Simulation summary

HSE06 run on TaZr2B6 (No. 191) (remark: doubtful: it includes the strain energy of another functional's geometry) finished: formation enthalpy = -0.99 eV atom⁻¹
optB86b-vdW run on Bi2SnIn2 (No. 12) (remark: doubtful: it includes the strain energy of another functional's geometry) finished: formation enthalpy = 0.02 eV atom⁻¹
r2SCAN+rVV10 run on Co2La2O3S2 (No. 139) (remark: not the ground state) finished: formation enthalpy = -2.30 eV atom⁻¹
r2SCAN+SOC run on HfAl2ZnN4 (No. 121) finished: formation enthalpy = -1.30 eV atom⁻¹